r2SCAN ΔSCF on r2SCAN+rVV10 geometries gives a surface As atom (bonded to 2 Ga and In, and to Si of the adsorbate; 0.5 Å below the adsorbate-free surface's top heavy atom) beside reacted SiCl4 (split into Cl3Si (on As) and Cl (on Ga)) on pristine In0.5Ga0.5As (110) facet (surface coverage 0.69 nm⁻²) (remark: its lab check passed, but had no case like this; the alloy is an ordered stand-in; its calibration, in a metal, may not carry over; other products may be lower) an As 3d5/2 core-level binding energy (CLBE, from the surface's pre-adsorption vacuum level, aligned to one measured peak) of 46.12 eV.

HSE06 ΔSCF on r2SCAN+rVV10 geometries predicts that a surface As atom (bonded to 3 Ga and As; 0.2 Å below the adsorbate-free surface's top heavy atom) beside reacted N2O (split into N2 (with no bond to the surface) and O (on Ga)) on bare GaAs(110) (coverage 0.74 per nm²) (remark: its lab check passed, but had no case like this; its calibration, in a metal, may not carry over; other products may be lower) has an As 3d5/2 core-level binding energy (CLBE, from the surface's pre-adsorption vacuum level, aligned to one measured peak) of 46.25 eV.